Computed values

Compound	Symmetry	Case	Method	Result
Ra (radium)	-	(110)-cut slab, around 11 Å in thickness	rev-vdW-DF2	work function Φ 2.53 eV
(10-10)-oriented Cd6S3TeSe2 surface	P31m, #157	thickness t = 19.5 Å	r²SCAN	E_vac − E_CBM 4.46 eV